At the r2SCAN+rVV10 level, the reaction Si3H8(g) → Si3H7* + H* (dissociative adsorption) at the two atoms of one dimer (bare Si and bare Si) on clean Si(001) 2×1 (slab model with a 2.36 nm² lateral cell) (remark: not checked against measurements) shows an E_ads of the unreacted molecule (negative = bound) of -0.78 eV and an E_rxn (product vs. separated reactants) of -2.69 eV.